Simulation summary

At the DFT-PBEsol level, RbPSe3 (Immm) (remark: doubtful) shows an electron band mass of 0.75 m_0.
According to DFT-PBEsol, MgAl$_{2}$TiO$_{6}$ (R3) (remark: doubtful) has an electron band mass of 4.03 m_0.